With r²SCAN, we obtain for ZrZnGa2 in P4/mmm a phonon-limited resistivity at 300 K along the best direction in r2SCAN of 7.26 μΩ cm, a ratio of the highest to the lowest resistivity by direction in r2SCAN of 1.1, a phonon-limited resistivity at 77 K by Ziman's formula in r2SCAN of 1.12 μΩ cm, a rise of the phonon-limited resistivity with temperature at 300 K in r2SCAN of 0.365 % per K, a Drude lifetime of the electrons at 300 K in r2SCAN of 17.3 fs and a plasma energy in r2SCAN of 6.06 eV. With r²SCAN, we obtain for NiPd2Be3 in P4/mmm a phonon-limited resistivity at 300 K along the best direction in r2SCAN of 7.15 μΩ cm, a ratio of the highest to the lowest resistivity by direction in r2SCAN of 1.47, a phonon-limited resistivity at 77 K by Ziman's formula in r2SCAN of 0.95 μΩ cm, a rise of the phonon-limited resistivity with temperature at 300 K of 0.41 % per K, a Drude lifetime of the electrons at 300 K in r2SCAN of 17.1 fs and a plasma energy in r2SCAN of 5.98 eV.